Calculated properties

tin telluride, freestanding sheet; DFT (r2SCAN) (remark: without LO-TO splitting); highest zone-center phonon frequency 162 cm-1
PdPtTe4 in P21/c, #14, +2.4% uniaxial strain along [001], other dimensions held; DFT (LDA); energy relative to the unstrained cell 5.936 meV/atom; uniaxial stress, positive in tension 3.211 GPa
CoFe2CrO6 in C2/m; PBE+U; volume 10.6 Å³/atom
Be3MgO4 in P3m1, #156; MACE-MPA-0 (machine-learned potential); volume 8.3 Å³/atom
TiHfN in Cmmm, #65, -1.5% uniaxial strain along [100]; DFT (r2SCAN); volume 13.7 Å³/atom
NiPdTi2Si4 in Pm, #6; DFT (r2SCAN); volume 14.1 Å³/atom
SnSe, sheet; DFT (LDA); electron affinity 3.75 eV
SnGe7Si4 in P3m1, #156; PET-MAD-S 1.6 (machine-learned potential) (remark: without LO-TO splitting); highest zone-center phonon frequency 397 cm-1
copper dialuminide in I4/mmm, #139; PBE+D3(BJ) (remark: without LO-TO splitting); highest zone-center phonon frequency 297 cm-1
AlBAs2 in P-6m2, #187; r²SCAN+rVV10 (remark: doubtful: it includes the strain energy of another functional's geometry); formation energy 0.57 eV/atom
cubic CsPbBr3 in Pm-3m, +3.6% shear strain between [001] and [110]; DFT-PBEsol; energy relative to the unstrained cell 0.652 meV/atom; shear stress 0.143 GPa
Zn2NaGe2 in I4/mmm, #139; DFT (r2SCAN); formation energy -0.13 eV/atom
Co2PtPdO4 in C2/m, #12, +1% biaxial strain in the (010) plane; SevenNet-l3i5 (machine-learned potential); volume 10.9 Å³/atom
Sc2YN3 in C2/m, #12; DFT-PBE; volume 12.6 Å³/atom
rock-salt rubidium hydride in Fm-3m, #225, +0.75% biaxial strain in the (001) plane; vdW-DF-cx; lowest optical phonon at the zone centre (negative if imaginary) 409.0 cm⁻¹
Ba2TiSnO6 in P4/mmm, -3% biaxial strain in the (110) plane; HSEsol; theoretical smallest direct gap 3.301 eV
CrY2CaO6 in R-3, #148, -3% biaxial strain in the (0001) plane, other dimensions held; DFT-PBEsol; theoretical band gap 0.00 eV
TiZrSr2O6 in Amm2, #38; DFT-PBEsol; longest distance from Zr to its first shell of neighbours 2.085 Å
ZnHgSSe in R3m, #160, -1% uniaxial strain along [0001]; Stillinger-Weber (force field); volume 23.9 Å³/atom
beta-silicon nitride; DFT-PBEsol; lattice constant a 7.627 Å; lattice constant c 2.911 Å; density 3.177 g/cm³; mean distance to the nearest neighbour 1.737 Å; shortest distance from Si to another atom 1.734 Å; vs experiment: a = 7.59, c = 2.9 Å (β), density = 3.1 g/cm³ (β, ceramic, hot-pressed)
TaW2ReSe8 in Pmm2; DFT (LDA) (remark: doubtful); largest spin moment on one atom 0.002 μB
gamma-Ge3N4 in Fd-3m, +3% uniaxial strain along [001], other dimensions held; PET-OMAD-S (machine-learned potential); energy relative to the unstrained cell 9.730 meV/atom; uniaxial stress, positive in tension 10.23 GPa
PdAg2Br4 in P4/mmm, #123; DFT-PBEsol (remark: without LO-TO splitting); highest zone-center phonon frequency 272 cm-1
CdPbSeTe in Amm2, #38; DFT-PBEsol; lattice constant a 5.875 Å; lattice constant b 6.150 Å; lattice constant c 6.348 Å; density 7.620 g/cm³; mean distance to the nearest neighbour 2.829 Å; shortest distance from Pb to its first shell of neighbours 2.938 Å